Computed values

Crystal  Space group  Theory  Mean hole mass [mₑ]
NiAl2O4  Imma  r²SCAN+U, averaged at 300 K  1.54
monoclinic RbLiSnO2  #12  r²SCAN, averaged at 300 K  2.96